alpha-Al2O3 [R-3c], Cl on O's site next to interstitial H, charge +1, spin 1/2, about C1 symmetry | hybrid DFT (HSE06) (remark: this charge is never the stable one) | total spin population on the Al atoms: 0.02 electrons | total spin population on the Cl atoms: 0.00 electrons | total spin population on the H atoms: 0.64 electrons | total spin population on the O atoms: 0.34 electrons